Au2Cu2AlIn3Te8 (C2) | DFT (PBEsol) | average volume per atom: 30.3 Å³ per atom
MgAuCu2 (I4/mmm) | r2SCAN meta-GGA | average volume per atom: 14.4 Å³ per atom
HfO8Sn2V (Immm, orthorhombic) | DFT (PBEsol) | average volume per atom: 11.7 Å³ per atom
Al2GaN3 (Immm, orthorhombic) | PET-OMAD-S (machine-learned potential) | average volume per atom: 8.7 Å³ per atom
As4GeMgSiZn (I-4, tetragonal) | MS1 | average volume per atom: 23.3 Å³ per atom
GePb4Te5 (I4, tetragonal) | r2SCAN meta-GGA | average volume per atom: 33.7 Å³ per atom
Pd5Zr3 (P4/mmm, tetragonal) | r2SCAN meta-GGA | average volume per atom: 17.6 Å³ per atom
AlCo2Ga (Fm-3m, cubic) | SevenNet-0 (machine-learned potential) | average volume per atom: 11.8 Å³ per atom
Co6FePd2 (C2/m, monoclinic) | DFT (PBEsol) | average volume per atom: 11.6 Å³ per atom
Ca3CePd4 (P4/mmm) | DFT (PBEsol) | average volume per atom: 21.3 Å³ per atom
CoGa2 (Cmcm, orthorhombic) | r2SCAN meta-GGA | average volume per atom: 13.4 Å³ per atom
LaRh (P21/m, monoclinic) | MACE-MPA-0 (machine-learned potential) | average volume per atom: 24.0 Å³ per atom
Al4Nb3Ni16Ta (P-43m, cubic) | r2SCAN meta-GGA | average volume per atom: 12.2 Å³ per atom
O3SbSr (R3, rhombohedral) | PBEsol+D3(BJ) | average volume per atom: 15.2 Å³ per atom
Ge3Hf2Ni4SiTi2 (Cm, monoclinic) | SevenNet-l3i5 (machine-learned potential) | average volume per atom: 15.7 Å³ per atom
CoFeNi3Pt3 (C2/m, monoclinic) | MACE-MPA-0 (machine-learned potential) | average volume per atom: 13.1 Å³ per atom